Calculated properties

1. Ba8AuBi5 (I-4, No. 82): r²SCAN+rVV10 shifted to the HSE06 gap ordinary index n_o at 589 nm (E ⊥ c) 4.05, refractive index for 589 nm light polarised parallel to the c-axis 3.92
2. Ca2MnRh2 (Immm): r²SCAN shear modulus 32.4 GPa, Young modulus 85.5 GPa, negative ratio of transverse to axial strain 0.32, calculated density 5.49 g/cm3, B 76.7 GPa, universal anisotropy factor A_U 0.35
3. InNb4O5F (P4/mmm): r²SCAN n(O 2p) per atom summed over filled states 4.8, barycentre of the filled part of the O 2p band referenced to the Fermi energy -5.74 eV, n(F 2p) per atom summed over filled states 5.6, barycentre of the filled part of the F 2p band referenced to the Fermi energy -7.03 eV
4. BaAuGe2 (Cmcm, No. 63): r²SCAN bare plasma frequency ω_pl 3.14 eV, root-mean-square Fermi velocity 6.30 ×10⁵ m/s, product of electrical resistivity ρ and carrier mean free path λ 33.8 ×10⁻¹⁶ Ω m², minimum unscreened plasma frequency 1.03 eV, maximum plasma frequency 4.76 eV, resistivity scaling figure of merit ρλ for the best axis 15.6 ×10⁻¹⁶ Ω m²
5. NbV3Ga2 (C2/m): r²SCAN net spin moment 0.00 μ_B/atom
6. KTlCl4 (I4_1/a, No. 88): r²SCAN+rVV10 n(K 3p) per atom summed over filled states 6.0, DOS-weighted average of E − E_VBM over occupied K 3p states -10.86 eV, n(Tl 6s) per atom summed over filled states 1.0, DOS-weighted average of E − E_VBM over occupied Tl 6s states -5.63 eV, n(Tl 6p) per atom summed over filled states 1.3, n(Cl 3p) per atom summed over filled states 5.5
7. RbAuI2Br (C2/m, No. 12): HSE computed minimum direct band gap 0.74 eV, computed band gap in the presence of spin-orbit coupling 0.60 eV, computed E_g^dir (with SOC) 0.70 eV
8. Y4Zn3Ga (R-3m): r²SCAN cell volume per atom 22.7 Å³/atom
9. Y2Pd9Sn (P4/mmm, No. 123): r²SCAN bare plasma frequency ω_pl 3.53 eV, root-mean-square Fermi velocity 4.96 ×10⁵ m/s, product of electrical resistivity ρ and carrier mean free path λ 21.0 ×10⁻¹⁶ Ω m², minimum unscreened plasma frequency 3.09 eV, maximum plasma frequency 3.74 eV, resistivity scaling figure of merit ρλ for the best axis 19.3 ×10⁻¹⁶ Ω m²
10. K5CdF8 (I-4, No. 82): HSE computed band gap E_g 0.00 eV
11. Cd2UTcO8 (Cmmm, No. 65): r²SCAN splitting between the top valence band and the next same-spin band 1.29 eV
12. FeZrF6 (Immm, No. 71): r²SCAN+U mean Fe spin moment together with the spin it induces in its surroundings 4 Bohr magnetons
13. Ba3SeF3 (R-3): r²SCAN+rVV10 elastic stiffness C11 67.5 GPa, elastic stiffness C12 27.2 GPa, elastic stiffness C13 28.0 GPa, elastic stiffness C33 71.5 GPa, elastic stiffness C44 23.0 GPa, elastic stiffness C14 0.1 GPa
14. Ca3Ir4Ga4 (I-43m, No. 217): r²SCAN interband ε_2 at 3 eV 5.1, interband ε_2 at 5 eV 6.5
15. ordered Cs0.5Rb0.5I (P4/mmm, No. 123): r²SCAN+rVV10 shifted to the HSE06 gap long-wavelength refractive index 1.83, clamped-ion dielectric permittivity ε(∞) 3.36, real refractive index (589 nm) 1.88, long-wavelength birefringence 0.003, birefringence (λ = 589 nm) 0.003, ν_d 26
16. Co2GaGe (Fm-3m): r²SCAN relative change in magnetic moment per unit volumetric strain, (dM/M)/(dV/V) 1.14, B 182 GPa